Simulation summary

cubic In₂O₃, Zn substitutional on In (ZnIn), defect charge +1, spin quantum number 1, In lattice site coordinated to 6 O, ⟨d⟩ = 2.19 Å, point symmetry approx. C2; r2SCAN on HSE06 geometries (remark: a lower, rearranged state exists); net spin magnetization summed over all In sites -0.05 electrons; net spin magnetization summed over all O sites 2.03 electrons; net spin magnetization summed over all Zn sites 0.02 electrons
zincite (ZnO), In–vacancy complex (InZn–VZn), +1 charge state, spin-1, near-Cs symmetry; DFT-HSE06; net spin magnetization summed over all In sites 0.00 electrons; net spin magnetization summed over all O sites 1.96 electrons; net spin magnetization summed over all Zn sites 0.04 electrons
zinc-blende InP (space group F-43m), vacancy of In next to a vacancy of P, charge -1, spin 1/2, about C3v symmetry; PBEsol on HSE06 geometries (remark: this charge is never the stable one); net spin magnetization summed over all In sites 0.65 electrons; net spin magnetization summed over all P sites 0.35 electrons
c-Si, In–O complex (In_{Si}–Oᵢ), charge state 0, total spin 1/2, point group approx. Cs; DD-PBE0 on HSE06 geometries; net spin magnetization summed over all In sites 0.13 electrons; net spin magnetization summed over all O sites 0.05 electrons; net spin magnetization summed over all Si sites 0.82 electrons